First-principles data

compound; space group; case; theory; remark; result
Al2Co; P-3m1; (10-10) facet, film thickness 9.5 Å; DFT-PBE; -; "density of states N(E) averaged over approximately EF ± 0.2 eV 0.727 states/eV per atom; electron spin polarization in an energy window around EF -38.30 %; largest atomic spin magnetic moment 1.477 μB"
CaN2SrZn; Cmcm; -; PW91; doubtful: it includes the strain energy of another functional's geometry; ΔHf -0.6 eV per atom
CN2Nb2Ta; I4mm; P_N defect (next to 2 Nb and 4 Ta), site fraction 1/10; DFT-r2SCAN; -; density of states N(E) averaged over approximately EF ± 0.4 eV 0.367 states/eV per atom
AgBiCl2O; Cmcm; -; r2SCAN+rVV10; doubtful: differences from other cells or methods may come from unequal k-meshes, smearings or other settings; reciprocal of the direction-averaged inverse hole effective mass 2.071 m_e
HfO6SnSr2; C2/m; v_Sr (q = 0) defect, 30-atom supercell; DFT (LDA); -; "total spin magnetic moment of the cell 1.928 μB; largest atomic spin magnetic moment 0.157 μB"
ordered PbTe0.5S0.5; R-3m; (11-20) facet, film thickness 6.5 Å; PET-OMAD-S (machine-learned potential); -; surface formation energy 0.6 J/m2
Al9BaFe2; P6/mmm; Ni_Fe defect, site fraction 1/4; DFT-r2SCAN; -; density of states N(E) averaged over approximately EF ± 0.4 eV 0.412 states/eV per atom
AlRu; P4/mmm; ε_biaxial = +3%, strain plane (001); DFT-PBEsol; -; "lattice constant a 3.065 Å; c 2.898 Å"
RuAg2; Fm-3m; -; DFT (LDA); -; "density of states at the Fermi level 0.549 states/eV per atom; ⟨vF⟩ 2.579 10⁵ m/s; electron spin polarization in an energy window around EF -50.65 %; largest atomic spin magnetic moment 1.514 μB"
Ge2O12Si3Zr; P1; -; DFT-PBEsol; -; compression modulus 24 GPa
Cd6SeTe5; Cm; -; Stillinger-Weber (force field); -; compression modulus 44 GPa
F3LiNa2; P-3m1; (10-10) facet, film thickness 5.5 Å; WC; -; conduction band minimum below the vacuum level 1.3 eV